Computed values

According to DFT-r2SCAN, CuPt₂Sc₄ (R-3m) has a shear modulus of 34.3 GPa, a Young's modulus of 93.3 GPa, a Poisson ratio of 0.36, a density of 7.79 g/cm³, a hydrostatic bulk modulus of 111 GPa and a universal anisotropy index of 0.19.
At the DFT-r2SCAN level, Y6CN2S2 (C2/m) shows a mean Bader charge (Y) of 1.67 e, a mean Bader charge (C) of -2.30 e, a mean Bader charge (N) of -2.03 e and a mean Bader charge (S) of -1.61 e.
At the DFT-r2SCAN level, SrPt4P6 (C2/c) shows an electrons per atom (filled shells, Pt 5d) of 8.8, a band centre from the valence band top (filled shells, Pt 5d) of -3.81 eV, an electrons per atom (filled shells, P 3p) of 3.6 and a band centre from the valence band top (filled shells, P 3p) of -4.02 eV.
At the DFT-r2SCAN level, OsRaO₃ (P6₃/mmc) shows a plasma frequency of 1.58 eV, a rms Fermi velocity of 2.36 ×10⁵ m/s, a resistivity times mean free path of 50.0 ×10⁻¹⁶ Ω m², a lowest plasma frequency of 1.39 eV, a highest plasma frequency of 1.66 eV and a resistivity times mean free path along best axis of 40.8 ×10⁻¹⁶ Ω m².
According to DFT-r2SCAN, Mn₂LaSiN (Cmcm) has a magnetic moment of 0.00 μB/atom.
According to DFT-r2SCAN, Y3Ni4Zn2 (Amm2) has an elastic constant (C11) of 131 GPa, an elastic constant (C12) of 85.2 GPa, an elastic constant (C13) of 87.9 GPa, an elastic constant (C22) of 130 GPa, an elastic constant (C23) of 74.2 GPa and an elastic constant (C33) of 132 GPa.
At the DFT-r2SCAN level, Ni₂CuS₄ (Cmmm) shows a volume of 15.6 Å³/atom.
According to r²SCAN+U+rVV10, MnOHF (R3m) has an electron effective mass of 0.51 m_e.
At the DFT-r2SCAN level, NaGdO2 (I41/amd) shows a quadrupole coupling size (Gd) of 151 MHz, a highest NQR line (Gd) of 75.4 MHz, a field gradient Vzz (O) of -0.74 ×10²¹ V/m², a field gradient's asymmetry (O) of 0.78, a quadrupole coupling size (O) of 0.457 MHz and a highest NQR line (O) of 0.125 MHz.
According to r²SCAN+rVV10, C₁₁H₁₄BrKN₄O₂Pt (C2/m) has an electron density of states mass of 5.9 m_e, an effective density of conduction states at 300 K of 3.6e+20 per cm³, a distance to the next conduction band of 0.71 eV, a hole mass of 8.7 m_e, a hole density of states mass of 6.5 m_e and an effective density of valence states at 300 K of 4.2e+20 per cm³.
At the DFT-r2SCAN level, Mg₃Sr₅ (P4/mmm) shows a volume of 41.8 Å³/atom.
At the DFT-r2SCAN level, Al₈Mn₄Tb (I4/mmm) (remark: metallic, and in good metals electrons carry most of the heat) shows a bulk over shear modulus of 1.16, a longitudinal sound speed of 6.49 km/s, a transverse sound speed of 4.11 km/s, a mean sound speed of 4.52 km/s, a Debye temperature of 540 K and a minimum lattice thermal conductivity of 1.3 W/(m K).
According to r²SCAN+rVV10, In₂Ag₂SiSe₆ (Cc) has an electrons per atom (filled shells, Se 4p) of 4.6 and a band centre from the valence band top (filled shells, Se 4p) of -2.70 eV.
According to DFT-r2SCAN, Mn₃Cr₃P₂ (C2) has an electrons per atom (filled shells, Cr 3d) of 5.1, a band centre from the Fermi level (filled shells, Cr 3d) of -2.25 eV, an electrons per atom (filled shells, Mn 3d) of 5.7, a band centre from the Fermi level (filled shells, Mn 3d) of -2.79 eV, an electrons per atom (filled shells, P 3p) of 4.0 and a band centre from the Fermi level (filled shells, P 3p) of -5.11 eV.
At the DFT-r2SCAN level, PdMg₁₁La (C2/m) shows a mean Bader charge (La) of 1.10 e and a mean Bader charge (Pd) of -5.89 e.
At the DFT-r2SCAN level, AlSc₂Y₆ (P4₂/mnm) shows a log moment slope with log volume of 0.50 and a hydrostatic bulk modulus of 44.6 GPa.